gaseous Ge(NMe2), name: (dimethylamido)germanium | G0W0@ωB97X-D3(BJ)//ωB97X-D3(BJ) (remark: not checked against measurements) | negative of the energy of occupied level 7 relative to vacuum, counted from the highest, degenerate levels grouped: 14.1 eV | negative of the energy of occupied level 8 relative to vacuum, counted from the highest, degenerate levels grouped: 14.3 eV | negative of the energy of occupied level 9 relative to vacuum, counted from the highest, degenerate levels grouped: 15.4 eV | negative of the energy of occupied level 10 relative to vacuum, counted from the highest, degenerate levels grouped: 15.7 eV | negative of the energy of occupied level 11 relative to vacuum, counted from the highest, degenerate levels grouped: 16.9 eV | negative of the energy of occupied level 12 relative to vacuum, counted from the highest, degenerate levels grouped: 20.6 eV
gaseous SnCl2(NH2), name: amidodichlorotin | G0W0@ωB97X-D3(BJ)//ωB97X-D3(BJ) (remark: not checked against measurements) | negative of the energy of occupied level 7 relative to vacuum, counted from the highest, degenerate levels grouped: 12.5 eV | negative of the energy of occupied level 8 relative to vacuum, counted from the highest, degenerate levels grouped: 12.9 eV | negative of the energy of occupied level 9 relative to vacuum, counted from the highest, degenerate levels grouped: 13.3 eV | negative of the energy of occupied level 10 relative to vacuum, counted from the highest, degenerate levels grouped: 13.4 eV | negative of the energy of occupied level 11 relative to vacuum, counted from the highest, degenerate levels grouped: 13.8 eV | negative of the energy of occupied level 12 relative to vacuum, counted from the highest, degenerate levels grouped: 16.4 eV
gaseous Mo(OMe), name: methoxomolybdenum | G0W0@ωB97X-D3(BJ)//ωB97X-D3(BJ) (remark: not checked against measurements) | negative of the energy of occupied level 7 relative to vacuum, counted from the highest, degenerate levels grouped: 10.8 eV | negative of the energy of occupied level 8 relative to vacuum, counted from the highest, degenerate levels grouped: 14.4 eV | negative of the energy of occupied level 9 relative to vacuum, counted from the highest, degenerate levels grouped: 15.0 eV | negative of the energy of occupied level 10 relative to vacuum, counted from the highest, degenerate levels grouped: 15.1 eV | negative of the energy of occupied level 11 relative to vacuum, counted from the highest, degenerate levels grouped: 21.5 eV | negative of the energy of occupied level 12 relative to vacuum, counted from the highest, degenerate levels grouped: 29.5 eV
gaseous iPrCpH, name: 1-isopropylcyclopentadiene | G0W0@ωB97X-D3(BJ)//ωB97X-D3(BJ) | negative of the energy of occupied level 7 relative to vacuum, counted from the highest, degenerate levels grouped: 13.7 eV | negative of the energy of occupied level 8 relative to vacuum, counted from the highest, degenerate levels grouped: 14.2 eV | negative of the energy of occupied level 9 relative to vacuum, counted from the highest, degenerate levels grouped: 14.6 eV | negative of the energy of occupied level 10 relative to vacuum, counted from the highest, degenerate levels grouped: 14.9 eV | negative of the energy of occupied level 11 relative to vacuum, counted from the highest, degenerate levels grouped: 15.5 eV | negative of the energy of occupied level 12 relative to vacuum, counted from the highest, degenerate levels grouped: 16.6 eV
gaseous IrO2H, name: hydridodioxoiridium | G0W0@ωB97X-D3(BJ)//ωB97X-D3(BJ) (remark: not checked against measurements) | negative of the energy of occupied level 7 relative to vacuum, counted from the highest, degenerate levels grouped: 15.8 eV | negative of the energy of occupied level 8 relative to vacuum, counted from the highest, degenerate levels grouped: 16.3 eV | negative of the energy of occupied level 9 relative to vacuum, counted from the highest, degenerate levels grouped: 17.0 eV | negative of the energy of occupied level 10 relative to vacuum, counted from the highest, degenerate levels grouped: 29.3 eV | negative of the energy of occupied level 11 relative to vacuum, counted from the highest, degenerate levels grouped: 31.2 eV
gaseous B(SiCl3)Cl2, name: dichloro(trichlorosilyl)borane | G0W0@ωB97X-D3(BJ)//ωB97X-D3(BJ) | negative of the energy of occupied level 7 relative to vacuum, counted from the highest, degenerate levels grouped: 15.1 eV | negative of the energy of occupied level 8 relative to vacuum, counted from the highest, degenerate levels grouped: 15.5 eV | negative of the energy of occupied level 9 relative to vacuum, counted from the highest, degenerate levels grouped: 17.2 eV | negative of the energy of occupied level 10 relative to vacuum, counted from the highest, degenerate levels grouped: 18.6 eV
gaseous Ru(dmae)2, name: bis(2-dimethylaminoethoxo)ruthenium | G0W0@ωB97X-D3(BJ)//ωB97X-D3(BJ) (remark: not checked against measurements; a ground state's spin is unsure) | negative of the energy of occupied level 7 relative to vacuum, counted from the highest, degenerate levels grouped: 8.4 eV | negative of the energy of occupied level 8 relative to vacuum, counted from the highest, degenerate levels grouped: 8.7 eV | negative of the energy of occupied level 9 relative to vacuum, counted from the highest, degenerate levels grouped: 8.9 eV | negative of the energy of occupied level 10 relative to vacuum, counted from the highest, degenerate levels grouped: 9.0 eV | negative of the energy of occupied level 11 relative to vacuum, counted from the highest, degenerate levels grouped: 9.7 eV | negative of the energy of occupied level 12 relative to vacuum, counted from the highest, degenerate levels grouped: 9.8 eV
gaseous GeMe2(OMe)2, name: dimethoxydimethylgermane | G0W0@ωB97X-D3(BJ)//ωB97X-D3(BJ) | negative of the energy of occupied level 7 relative to vacuum, counted from the highest, degenerate levels grouped: 14.8 eV | negative of the energy of occupied level 8 relative to vacuum, counted from the highest, degenerate levels grouped: 15.1 eV | negative of the energy of occupied level 9 relative to vacuum, counted from the highest, degenerate levels grouped: 15.2 eV | negative of the energy of occupied level 10 relative to vacuum, counted from the highest, degenerate levels grouped: 15.6 eV | negative of the energy of occupied level 11 relative to vacuum, counted from the highest, degenerate levels grouped: 15.8 eV | negative of the energy of occupied level 12 relative to vacuum, counted from the highest, degenerate levels grouped: 17.5 eV
gaseous InMe(OSiMe3), name: methyl(trimethylsiloxo)indium | G0W0@ωB97X-D3(BJ)//ωB97X-D3(BJ) (remark: not checked against measurements) | negative of the energy of occupied level 7 relative to vacuum, counted from the highest, degenerate levels grouped: 12.9 eV | negative of the energy of occupied level 8 relative to vacuum, counted from the highest, degenerate levels grouped: 13.3 eV | negative of the energy of occupied level 9 relative to vacuum, counted from the highest, degenerate levels grouped: 13.6 eV | negative of the energy of occupied level 10 relative to vacuum, counted from the highest, degenerate levels grouped: 14.2 eV | negative of the energy of occupied level 11 relative to vacuum, counted from the highest, degenerate levels grouped: 15.6 eV | negative of the energy of occupied level 12 relative to vacuum, counted from the highest, degenerate levels grouped: 21.7 eV
gaseous GeCl2(PH3), name: dichloro(phosphine)germanium | G0W0@ωB97X-D3(BJ)//ωB97X-D3(BJ) | negative of the energy of occupied level 7 relative to vacuum, counted from the highest, degenerate levels grouped: 15.4 eV | negative of the energy of occupied level 8 relative to vacuum, counted from the highest, degenerate levels grouped: 16.7 eV
gaseous C2HF5, name: pentafluoroethane | G0W0@ωB97X-D3(BJ)//ωB97X-D3(BJ) | negative of the energy of occupied level 7 relative to vacuum, counted from the highest, degenerate levels grouped: 19.8 eV | negative of the energy of occupied level 8 relative to vacuum, counted from the highest, degenerate levels grouped: 19.9 eV
gaseous HfBr2, name: hafnium dibromide | G0W0@ωB97X-D3(BJ)//ωB97X-D3(BJ) (remark: not checked against measurements; spin-contaminated) | negative of the energy of occupied level 7 relative to vacuum, counted from the highest, degenerate levels grouped: 24.0 eV
gaseous Se(SiMe3)Cl, name: chloro(trimethylsilyl)selenium | G0W0@ωB97X-D3(BJ)//ωB97X-D3(BJ) | negative of the energy of occupied level 7 relative to vacuum, counted from the highest, degenerate levels grouped: 14.3 eV | negative of the energy of occupied level 8 relative to vacuum, counted from the highest, degenerate levels grouped: 14.7 eV | negative of the energy of occupied level 9 relative to vacuum, counted from the highest, degenerate levels grouped: 15.0 eV | negative of the energy of occupied level 10 relative to vacuum, counted from the highest, degenerate levels grouped: 16.0 eV
gaseous Sn(OEt), name: ethoxotin | G0W0@ωB97X-D3(BJ)//ωB97X-D3(BJ) (remark: not checked against measurements) | negative of the energy of occupied level 7 relative to vacuum, counted from the highest, degenerate levels grouped: 13.2 eV | negative of the energy of occupied level 8 relative to vacuum, counted from the highest, degenerate levels grouped: 13.7 eV | negative of the energy of occupied level 9 relative to vacuum, counted from the highest, degenerate levels grouped: 14.2 eV | negative of the energy of occupied level 10 relative to vacuum, counted from the highest, degenerate levels grouped: 15.7 eV | negative of the energy of occupied level 11 relative to vacuum, counted from the highest, degenerate levels grouped: 16.4 eV | negative of the energy of occupied level 12 relative to vacuum, counted from the highest, degenerate levels grouped: 20.1 eV
gaseous CoCp(OH2), name: aqua(cyclopentadienyl)cobalt | G0W0@ωB97X-D3(BJ)//ωB97X-D3(BJ) (remark: not checked against measurements) | negative of the energy of occupied level 7 relative to vacuum, counted from the highest, degenerate levels grouped: 9.4 eV | negative of the energy of occupied level 8 relative to vacuum, counted from the highest, degenerate levels grouped: 12.2 eV | negative of the energy of occupied level 9 relative to vacuum, counted from the highest, degenerate levels grouped: 12.6 eV | negative of the energy of occupied level 10 relative to vacuum, counted from the highest, degenerate levels grouped: 12.8 eV | negative of the energy of occupied level 11 relative to vacuum, counted from the highest, degenerate levels grouped: 12.9 eV | negative of the energy of occupied level 12 relative to vacuum, counted from the highest, degenerate levels grouped: 13.0 eV
gaseous NbCl5(NCMe), name: (acetonitrile)pentachloroniobium | G0W0@ωB97X-D3(BJ)//ωB97X-D3(BJ) (remark: not checked against measurements) | negative of the energy of occupied level 7 relative to vacuum, counted from the highest, degenerate levels grouped: 13.3 eV | negative of the energy of occupied level 8 relative to vacuum, counted from the highest, degenerate levels grouped: 13.7 eV | negative of the energy of occupied level 9 relative to vacuum, counted from the highest, degenerate levels grouped: 14.3 eV | negative of the energy of occupied level 10 relative to vacuum, counted from the highest, degenerate levels grouped: 16.7 eV | negative of the energy of occupied level 11 relative to vacuum, counted from the highest, degenerate levels grouped: 17.3 eV | negative of the energy of occupied level 12 relative to vacuum, counted from the highest, degenerate levels grouped: 18.8 eV
gaseous NMe3, name: trimethylamine | G0W0@ωB97X-D3(BJ)//ωB97X-D3(BJ) | negative of the energy of occupied level 7 relative to vacuum, counted from the highest, degenerate levels grouped: 19.8 eV
gaseous MoCl2(NMe2), name: dichloro(dimethylamido)molybdenum | G0W0@ωB97X-D3(BJ)//ωB97X-D3(BJ) (remark: not checked against measurements) | negative of the energy of occupied level 7 relative to vacuum, counted from the highest, degenerate levels grouped: 11.7 eV | negative of the energy of occupied level 8 relative to vacuum, counted from the highest, degenerate levels grouped: 12.3 eV | negative of the energy of occupied level 9 relative to vacuum, counted from the highest, degenerate levels grouped: 12.7 eV | negative of the energy of occupied level 10 relative to vacuum, counted from the highest, degenerate levels grouped: 12.8 eV | negative of the energy of occupied level 11 relative to vacuum, counted from the highest, degenerate levels grouped: 12.9 eV | negative of the energy of occupied level 12 relative to vacuum, counted from the highest, degenerate levels grouped: 13.1 eV
gaseous CoCl3, name: cobalt trichloride | G0W0@ωB97X-D3(BJ)//ωB97X-D3(BJ) (remark: not checked against measurements) | negative of the energy of occupied level 7 relative to vacuum, counted from the highest, degenerate levels grouped: 12.7 eV | negative of the energy of occupied level 8 relative to vacuum, counted from the highest, degenerate levels grouped: 13.0 eV | negative of the energy of occupied level 9 relative to vacuum, counted from the highest, degenerate levels grouped: 13.5 eV | negative of the energy of occupied level 10 relative to vacuum, counted from the highest, degenerate levels grouped: 13.7 eV | negative of the energy of occupied level 11 relative to vacuum, counted from the highest, degenerate levels grouped: 14.2 eV | negative of the energy of occupied level 12 relative to vacuum, counted from the highest, degenerate levels grouped: 14.5 eV
gaseous GeF4(OMe2), name: (dimethyl ether)tetrafluorogermanium | G0W0@ωB97X-D3(BJ)//ωB97X-D3(BJ) | negative of the energy of occupied level 7 relative to vacuum, counted from the highest, degenerate levels grouped: 15.6 eV | negative of the energy of occupied level 8 relative to vacuum, counted from the highest, degenerate levels grouped: 15.9 eV | negative of the energy of occupied level 9 relative to vacuum, counted from the highest, degenerate levels grouped: 16.3 eV | negative of the energy of occupied level 10 relative to vacuum, counted from the highest, degenerate levels grouped: 17.3 eV | negative of the energy of occupied level 11 relative to vacuum, counted from the highest, degenerate levels grouped: 17.8 eV | negative of the energy of occupied level 12 relative to vacuum, counted from the highest, degenerate levels grouped: 17.8 eV
gaseous SiF(NHMe), name: fluoro(methylamido)silicon | G0W0@ωB97X-D3(BJ)//ωB97X-D3(BJ) | negative of the energy of occupied level 7 relative to vacuum, counted from the highest, degenerate levels grouped: 15.7 eV | negative of the energy of occupied level 8 relative to vacuum, counted from the highest, degenerate levels grouped: 16.8 eV | negative of the energy of occupied level 9 relative to vacuum, counted from the highest, degenerate levels grouped: 18.4 eV